β-Ga2O3 (C2/m) with Ta on 4.17% of the Ga sites (1.6×10²¹ cm⁻³), periodic array of neutral dopants, site beside 6 O, at the undoped r2SCAN lattice, no spin-orbit coupling
functional: TASK on r2SCAN geometries
remark: not checked against measurements; dopant states pin the Fermi level, so the carrier count is an estimate
magnetic moment per dopant: 1.2 μB
magnetic moment on Ta: 0.92 μB
magnetic moment on Ta's neighbors: -0.08 μB

α-cristobalite SiO$_2$(101) surface with a single-silanol density of 4.9 nm⁻², reaction O-Ru(C5H5)* + H2O → O-Ru(OH)* + CpH (co-reactant's ligand exchange; following O-H* + RuCp2 → O-Ru(C5H5)* + CpH; the grafted Ru is bonded to one O and one OH of the surface), 1.63 nm² cell
functional: transition-state theory on HSE06-D3(BJ)//r2SCAN+rVV10
remark: r2SCAN+rVV10 missed its lab check on barriers; a lower path may exist; a spin crossing wasn't calculated; the products lie above the transition state
log10 of the rate constant of crossing the barrier in s⁻¹ (from the adsorbed state, 400 °C): 0.9

theta-Al$_2$O$_3$, aluminum vacancy defect paired with a fluorine-for-oxygen substitution, in its lowest form at each charge
functional: r2SCAN
remark: not checked against measurements
transition level above valence band (0/-1): 0.48 eV
pressure coefficient of the transition level's height above the valence band (0/-1): -9 meV/GPa
pressure coefficient of the transition level's depth below the conduction band (0/-1): 54 meV/GPa

Mo(CO)6 adsorbed on hydroxylated rutile SnO2(110), with 4.7 terminal OH and 4.7 bridging OH per nm², coverage 0.78 per nm², intact
functional: r2SCAN+rVV10
net Bader charge on the adsorbate: -0.01 e
vacuum level shift on adsorption: 0.04 eV

gas-phase N$_2$⁺ formation via e⁻ + W(CO)$_4$(N$_2$) → W(CO)$_4$ + N$_2$⁺ + 2e⁻
functional: r2SCAN-D4//ωB97X-D3(BJ)
remark: not checked against measurements
thermochemical threshold energy at 0 K: 16.74 eV

clean (001) surface of silicon with 2×1 periodicity, reaction SiH2Br2(g) → SiH2Br* + Br* (dissociative adsorption; the two halves go to the two atoms of one dimer) at whichever two nearby dimer atoms give the lowest path (bare Si and bare Si), 2.36 nm² cell
functional: r2SCAN+rVV10
remark: this method missed its lab check on barriers
activation barrier (from the adsorbed state): 0.04 eV
transition-state energy (relative to the separated reactants): -0.54 eV
reverse barrier: 2.04 eV

N_O in amorphous In-Ga-Zn-O (In:Ga:Zn = 1:4:1), at an O site originally bonded to Ga at 1.82 Å, Ga at 1.83 Å, Zn at 2.02 Å, Fermi level at the conduction band minimum, against ½N2 and ½O2
functional: r2SCAN
remark: a learned potential made the glass; not checked against measurements, and a related check on crystals missed; a single hole may be bound too weakly; one site in one model
formation energy (charge 0): 4.22 eV

crystalline Zn(C10H22N2)Cl2 (C10H22N2 SMILES: CN(C)C1CCCCC1N(C)C), molecular crystal, space group P21/c, 4 formula units per primitive cell, an ordered model of a disordered crystal
functional: rev-vdW-DF2
density: 1.448 g/cm³
lattice constant along the unique axis: 14.454 Å

initially bare bixbyite Y2O3(111), after adsorbing 3.1 HF per nm², reaction HF(g) → HF(surface, split or whole), 1.94 nm² cell
functional: RPBE//r2SCAN+rVV10
remark: not checked against measurements
mean reaction energy (from zero up to this coverage): -1.99 eV
mean reaction energy (from 1.5 per nm² up to this coverage): -1.57 eV

Ca and Zr co-doped wurtzite AlN (8.33% and 8.33% of cation sites, respectively), (0001) film at +2% biaxial strain, one quasi-random Al40Ca4Zr4N48 cell, single domain
functional: PBEsol
remark: the same calculation in r2SCAN+rVV10 missed its lab check
piezoelectric constant d33,f of a clamped film (along its normal): 11.05 pm/V

*Ti(NH)Cl$_2$ + *H → *Ti(NH)Cl + *HCl on the mixed N/Ti-terminated TiN(100) surface
functional: harmonic transition-state theory on optB88-vdW//rev-vdW-DF2
remark: the same calculation in rev-vdW-DF2 missed its lab check on barriers; the path may rise further; a much lower path may exist; only an estimate, as no saddle converged; a reactant or product has no intact minimum
log10 of the forward rate constant in s⁻¹ (200 °C, per site at unit coverages): -17.0
log10 of the forward rate constant in s⁻¹ (300 °C, per site at unit coverages): -12.0
log10 of the forward rate constant in s⁻¹ (400 °C, per site at unit coverages): -8.4

ZnInGaO$_4$ (space group R3m), sodium-for-zinc substitution, ordered model, charge -1, no free-carrier scattering, 1e20 defects/cm³, averaged over directions
functional: PBEsol (partly with r2SCAN force constants) + T-matrix and Boltzmann transport
remark: the same calculation in r2SCAN missed its lab check on dopants that give free carriers; the change in the bonds probably reaches beyond the atoms calculated; the real, disordered material conducts heat much less well
lattice thermal conductivity at 300 K (with only the defect's mass change): 22.1 W/(m K)

0.25 ML O(fcc)/Ir(111)-(2×2), surface Ir atom (bonded to 9 Ir, and to O of the adsorbate; 1.2 Å below the adsorbate-free surface's top heavy atom) beside intact adsorbed MoO2Cl2, coverage 0.98 per nm²
functional: r2SCAN ΔSCF on r2SCAN+rVV10 geometries
remark: its lab check passed, but had no case like this; a bond of the surface opens
core-level Ir 4f7/2 binding energy (from the Fermi level, calibrated to one measured line): 60.93 eV
core-level Ir 4f7/2 binding-energy shift (relative to the substrate's own line): 0.12 eV
initial-state part of the Ir 4f7/2 shift (relative to the substrate's own line): 0.06 eV
final-state (screening) part of the Ir 4f7/2 shift (relative to the substrate's own line): 0.06 eV

gas-phase reaction GeI4 + H2S → GeI3(SH) + HI
functional: transition-state theory on ωB97M-V//PBE0-D3(BJ)
remark: not checked against measurements; the barrier from the reactants' complex may be much higher
log10 of the rate per molecule in s⁻¹ under 100 Pa of the co-reactant (200 °C): -12.3
log10 of the rate per molecule in s⁻¹ under 100 Pa of the co-reactant (300 °C): -9.6
log10 of the rate per molecule in s⁻¹ under 100 Pa of the co-reactant (400 °C): -7.7

the gas-phase ion-pair formation e⁻ + GeEtCl2 → GeEtCl⁺ + Cl⁻ + e⁻
functional: CCSD(T)//ωB97X-D3(BJ)
remark: not checked against measurements
thermochemical threshold energy at 0 K: 7.67 eV

Ru(0001), with a quarter layer of O in hcp hollows (2×2), surface Ru atom (bonded to O and 9 Ru, and to Hf of the adsorbate; 1.3 Å below the adsorbate-free surface's top heavy atom) beside intact adsorbed Hf(OMe)4, coverage 0.99 per nm²
functional: RPBE ΔSCF on r2SCAN+rVV10 geometries
remark: its lab check passed, but had no case like this
core-level Ru 3d5/2 binding energy (from the Fermi level, calibrated to one measured line): 279.81 eV
core-level Ru 3d5/2 binding-energy shift (relative to the substrate's own line): -0.19 eV

Au (space group Fm$\bar{3}$m), interstitial B atom at an intrinsic stacking fault (ISF) on (111), relative to its lowest site in the bulk
functional: PBEsol on rescaled r2SCAN geometries (VASP)
remark: not checked against measurements
site energy (0.0 Å from the fault's middle, beside 6 Au): -0.367 eV

monoclinic As$_2$Te$_3$, magnesium-for-arsenic substitution, on the 4i site with 6 Te neighbours at a mean 2.88 Å
functional: HSE06
remark: this method missed its lab check
highest stable charge: 0.00 e
lowest stable charge: -1 e

rearranged form of fluorinated β-Ga2O3(010), with terminal F and bridging F, after replacing 2.2 O per nm² by 2 F each, removal of one surface atom as GaF3(g), 1.37 nm² cell
functional: rev-vdW-DF2//r2SCAN+rVV10
remark: not checked against measurements; a rebuilt layer, which a real surface needn't reach; an upper bound
removal energy (at the easiest site found, with any ligands taken from the surface): 2.89 eV

B2 LaIn, r2SCAN structure
functional: r2SCAN+SOC
remark: the lattice has imaginary phonons at 295 K in one or more functionals
product ρλ of resistivity and mean free path (constant mean free path): 32.5 ×10⁻¹⁶ Ω m²

gas-phase dissociation MgMeCl⁻ → MgMe⁻ + Cl
functional: ωB97M-V//ωB97X-D3(BJ)
remark: not checked against measurements
dissociation energy at 0 K: 4.49 eV

NiAl (space group Pm$\bar{3}$m), in biaxial tension in (111), equal strains in the plane, free along its normal
functional: r2SCAN
mean in-plane true stress (at 0.8% biaxial strain): 3.10 GPa
mean in-plane true stress (at 2% biaxial strain): 7.41 GPa
mean in-plane true stress (at 4% biaxial strain): 13.6 GPa
mean in-plane true stress (at 6% biaxial strain): 18.6 GPa
mean in-plane true stress (at 8% biaxial strain): 22.7 GPa

TiSi(210) surface reaction SiCl$_2$I$_2$* → SiCl$_2$I* + I* (Si-terminated slab, cell edges b < c < a)
functional: optB88-vdW//rev-vdW-DF2
remark: not checked against measurements; an adsorbate has partly split
reaction energy (each species adsorbed separately): -0.80 eV

baddeleyite-type HfO$_2$, nitrogen-for-oxygen substitution paired with an aluminum-for-hafnium substitution, charge +3, at a 3-fold site of O, C1 symmetry, local vibrational mode: the 2nd highest of 2, an asymmetric O-N-O stretch
functional: r2SCAN
remark: its lab check passed, but had no case like this
harmonic wavenumber: 973 cm-1
harmonic wavenumber (¹⁵N in place of ¹⁴N at the defect's N): 953 cm-1
harmonic wavenumber (¹⁸O in place of ¹⁶O at an O 1.37 Å from the defect's N): 959 cm-1